DFT results

## low-cristobalite SiO2(101) with 4.9 single silanol groups per square nanometre, reaction O-H* + VCp2 → O-V(C5H5)* + CpH (first ligand exchange), A = 1.63 nm² per surface cell
rev-vdW-DF2//r²SCAN+rVV10 results
remark: not checked against measurements
binding energy before reaction (negative if bound): -0.62 eV
reaction energy from separated reactants to separated products, best site found: 0.52 eV

## beta-Ga2O3 (space group C2/m), Ti on Ga's site next to a vacancy of O, on the Ga site with 6 O neighbours at a mean 2.00 Å and the O site with 3 Ga neighbours at a mean 1.87 Å, net spin 1 μB at charge +2 and 0 μB at charge +1, in a metastable form at charge +2
DD-r²SCAN results
remark: one charge is never the lowest (negative U); the pair isn't bound at some charges; such values missed their lab check
vertical emission energy for radiative capture of an electron by the defect in charge state +2: 1.60 eV
vertical optical transition energy for electron ionization at q = +1: 4.48 eV